Simulation summary

r2SCAN on HSE06 geometries run on zircon-type HfSiO4, phosphorus–titanium defect pair (P_Si–Ti_Hf), charge 0, spin 1/2, about C2v symmetry, nucleus: O with 1 Si at 1.63 Å, 1 Ti at 2.09 Å and 1 Hf at 2.21 Å, 2.09 Å from the atom with the most spin, mean of 2 alike finished: Voronoi atomic spin population ρ = 0.015 electrons
harmonic transition-state theory on optB88-vdW//rev-vdW-DF2 run on the reaction Co(tmeda)Cl2* → Co(tmeda)Cl* + Cl* on Co/Si-terminated CoSi2(110), tmeda: tetramethylethylenediamine (remark: the same calculation in rev-vdW-DF2 missed its lab check on barriers) finished: log₁₀ of the forward rate constant k_f (s⁻¹) at 200 °C = 12.2, log₁₀ of the forward rate constant k_f (s⁻¹) at 300 °C = 12.4, log₁₀ of the forward rate constant k_f (s⁻¹) at 400 °C = 12.5, log10 of the reverse rate constant in s⁻¹ at 300 °C, per site at unit coverages = 7.2, log10 γ at 300 °C, γ = reaction probability per gas-surface collision = 0.0
HSE06 hybrid DFT run on cubic Y2O3, hafnium–vacancy defect pair (Hf_Y–Vac_Y), charge -1, spin 1/2, on the Y site with 6 O at a mean 2.28 Å and the Y site with 6 O at a mean 2.28 Å, about C1 symmetry (remark: this charge is never the stable one) finished: summed spin population Σρ(Hf) = 0.00 electrons, summed spin population Σρ(O) = 1.02 electrons, summed spin population Σρ(Y) = -0.02 electrons
LAK ΔSCF on r2SCAN geometries run on amorphous In-Ga-Zn oxide (In:Ga:Zn = 1:1:2), O atom (neighbours Ga at 1.90 Å (which has 4 O), Ga at 1.90 Å (4 O), Ga at 2.04 Å (4 O); 2.67 Å from the defect) at an O vacancy with one H 3.1 Å away (charge -1; as H on metal; the missing O was bonded to 2 Ga and 1 Zn; the metals nearest to the vacant site are In at 1.8 Å, Zn at 2.1 Å, Ga at 2.7 Å, In at 3.0 Å and Ga at 3.1 Å) (remark: not checked against measurements; a learned potential made the glass; it may ionize in a larger cell; metals trap two of the electrons, and in HSE06 such forms are almost never as stable as charge +1; without the cell's charged background, about 0.2 eV higher per unit of positive charge) finished: O 1s XPS binding energy shift vs. the mean over O atoms in the defect-free film = 0.45 eV
r2SCAN+rVV10 run on α-cristobalite SiO2(101) with a single-silanol density of 4.9 nm⁻², band of the O-H stretch of weakly hydrogen-bonded OH bonded to Si (the higher in wavenumber of 2 such; 2 modes per cell) at the reacting site before the step O-SiMe3* + Al2Me6 → O-Al2Me5* + SiMe4 (earlier: SiMe3(NMe2) binds at O-H and loses NMe2 as HNMe2), 1.6 nm² cell (remark: such values missed their lab check in r2SCAN+rVV10) finished: harmonic frequency ω of the band's lowest-frequency mode = 3743 1/cm, highest harmonic frequency in the band = 3760 1/cm
HISS + transition-state theory with r2SCAN prefactors run on H interstitial in an amorphous In-Si mixed oxide (In:Si = 14:1 by moles of metal), mean over sites (remark: a learned potential made the glass; not checked against measurements) finished: base-10 logarithm of the transition-state-theory rate (per second) of the lowest-barrier proton migration step to another O, q = +1, 100 °C = 4.8, base-10 logarithm of the transition-state-theory rate (per second) of the lowest-barrier proton migration step to another O, q = +1, 250 °C = 7.1, base-10 logarithm of the transition-state-theory rate (per second) of the lowest-barrier proton migration step to another O, q = +1, 400 °C = 8.4
r2SCAN meta-GGA run on AlAs (F-43m), Cu on Al's site at the Al core of the 30° Shockley partial, Burgers vector 1/6⟨112⟩, line along ⟨110⟩, glide plane (111), core structure: glide set, with its core atoms paired along the line, one defect per 16.1 Å of line finished: nearest-neighbor distance of Cu at the dislocation core, charge state 0 = 2.31 Å, Loewdin partial charge of the copper atom at the dislocation core, for overall defect charge 0 = 0.73 e, lowest-energy site to core center distance (q = 0) = 0.6 Å, excess Voronoi volume, in the undecorated dislocation core, of the lowest-energy site for defect charge 0 = 1.9 %
r2SCAN+rVV10 run on Pca2₁ Hf0.5Zr0.5O2 with 6.25% Y on cation sites and 3.12% H on anion sites, stress-free, one quasi-random Hf15Zr15Y2O62H2 cell, uniform polarization reversal with the polar and spacer layers swapping roles finished: mean anion shift relative to the cation sublattice = 0.556 Å, average dynamical charge per anion along the switching path = -1.93 e
RPBE//rev-vdW-DF2 run on reaction Si3H8* → SiH3SiHSiH3* + H* on Si-terminated MnP-type RhSi(011) (axes b < a < c) precovered with 12.6 Si per nm², 1.58 nm² cell (remark: the search may have missed a lower arrangement of the layer) finished: E_a,rev (from separately adsorbed products) = 1.20 eV, E_a,app (from the gas-phase reactant) = 0.64 eV
PBEsol on rescaled r2SCAN geometries run on an extra O atom in amorphous Ti60Ni40, mean over cells, without zero-point energy (remark: not checked against measurements; for H in metallic glasses such barriers are mostly above the measured ones; a learned potential made the glass) finished: energy barrier to permeation per permeating atom measured from gas-phase O2 (S = 1) = -3.53 eV, diffusion activation energy E_D = 2.21 eV
r2SCAN meta-GGA run on amorphous Ga2O3, O atom (bonded to 3 Ga; 3.96 Å from the defect) at an O vacancy (charge +2; the missing O was bonded to 3 Ga; nearest metals Ga at 1.6 Å, Ga at 2.1 Å, Ga at 2.2 Å, Ga at 3.1 Å and Ga at 3.3 Å) (remark: such values missed their lab check; a learned potential made the glass; includes a lasting rearrangement of the glass) finished: NQCC C_Q for ¹⁷O = -5.50 MHz, quadrupolar asymmetry parameter η_Q = 0.81
HSE06 hybrid DFT run on h-BN (P63/mmc, no. 194), aluminum–beryllium defect pair (Al_B–Be_B), at the measured lattice, charge +1, spin 1, about C1 symmetry, nucleus: B with 3 N at 1.42 to 1.44 Å, 3.18 Å from the atom with the most spin (remark: in a test radical the isotropic part was over 25% off the all-electron value) finished: boron-11 hyperfine tensor eigenvalue closest to zero = -8.17 MHz, middle ¹¹B hyperfine tensor eigenvalue (ordered by magnitude) = -10.4 MHz, ¹¹B hyperfine tensor eigenvalue of largest magnitude = -14.8 MHz, core polarisation term of the ¹¹B isotropic HFCC = 2.06 MHz